Calculated properties

We ran ωB97M-V//ωB97X-D3(BJ) on gaseous V(OH)2 (name: dihydroxovanadium) (remark: a ground state's spin is unsure; spin-contaminated) and found that its V 4s share of the extra electron's orbital in the relaxed anion is 61 %, its V 3d share of the extra electron's orbital in the relaxed anion is 21 %, its share of the extra electron's orbital in the relaxed anion that lies outside the free atoms' occupied shells is 17 % and its root-mean-square radius of the extra electron's orbital in the relaxed anion is 2.9 Å.
We ran ωB97M-V//ωB97X-D3(BJ) on gaseous V(OMe)2 (name: dimethoxovanadium) and found that its V 4s share of the extra electron's orbital in the relaxed anion is 59 %, its V 3d share of the extra electron's orbital in the relaxed anion is 26 %, its share of the extra electron's orbital in the relaxed anion that lies outside the free atoms' occupied shells is 13 % and its root-mean-square radius of the extra electron's orbital in the relaxed anion is 2.7 Å.